DFT results

Calculations on Ge3C [P3m1, No. 156] (at 8 GPa) with DFT (LDA) yield a density of electronic states g(E) within roughly 0.2 eV on either side of the Fermi level of 0.196 states/eV per atom. Calculations on Ag6SnSb [Pmm2, No. 25] with DFT-PBE yield a density of electronic states g(E) within roughly 0.2 eV on either side of the Fermi level of 0.248 states/eV per atom. Calculations on Nb3Mo2N5 [C2/m, No. 12] with DFT-PBE yield a density of electronic states g(E) within roughly 0.2 eV on either side of the Fermi level of 0.495 states/eV per atom. Calculations on W2TaN3 [P-6m2, No. 187] with DFT-r2SCAN yield a density of electronic states g(E) within roughly 0.2 eV on either side of the Fermi level of 0.452 states/eV per atom. With DFT-PBEsol, we obtain for PbVN2 [R-3m] (at 8 GPa) (remark: doubtful) a density of electronic states g(E) within roughly 0.2 eV on either side of the Fermi level of 0.378 states/eV per atom. With WC, we obtain for Ga3N2As [P3m1, No. 156] (+1% biaxial strain in the (0001) plane, other dimensions held) a density of electronic states g(E) within roughly 0.2 eV on either side of the Fermi level of 0.113 states/eV per atom. With DFT-PBE, we obtain for VO2 [I41/amd] a density of electronic states g(E) within roughly 0.2 eV on either side of the Fermi level of 0.671 states/eV per atom, a spin polarisation near the Fermi level of 99.00 % and a largest local spin magnetic moment μ_spin of 1.081 Bohr magnetons. Calculations on ordered Sn0.25Ge0.625Si0.125 [P3m1, No. 156] (+2.4% shear strain between [0001] and [11-20]) with PBE+D3(BJ) yield a density of electronic states g(E) within roughly 0.2 eV on either side of the Fermi level of 0.107 states/eV per atom.